Within TASK on r²SCAN geometries, ZnO (space group P63mc) with 2.08% Mo occupancy of the Zn sites (8.8×10²⁰ Mo atoms per cm³) (neutral dopants in a periodic supercell, undoped r2SCAN lattice parameters, without SOC) (remark: not checked against measurements) is found to have a mean energy of the second-lowest majority-spin Mo d level in the conduction band (above the valence band edge) of 3.77 eV, a bottom of the second-lowest majority-spin Mo d level in the conduction band (above the valence band edge) of 3.61 eV, a top of the second-lowest majority-spin Mo d level in the conduction band (above the valence band edge) of 4.00 eV, a filling of the second-lowest majority-spin Mo d level in the conduction band of 0.0 % and a share on Mo of the second-lowest majority-spin Mo d level in the conduction band of 50 %.
ZnO (P63mc) at a doping level of 2.6×10²¹ cm⁻³ (6.25% substitution of Zn by Mo) (neutral dopants in a periodic supercell, undoped r2SCAN lattice parameters, without SOC) was studied in r2SCAN (remark: not checked against measurements), where its mean energy of the second-lowest majority-spin Mo d level in the conduction band (above the valence band edge) equals 2.86 eV, its bottom of the second-lowest majority-spin Mo d level in the conduction band (above the valence band edge) equals 2.50 eV, its top of the second-lowest majority-spin Mo d level in the conduction band (above the valence band edge) equals 3.16 eV, its filling of the second-lowest majority-spin Mo d level in the conduction band equals 68 % and its share on Mo of the second-lowest majority-spin Mo d level in the conduction band equals 65 %.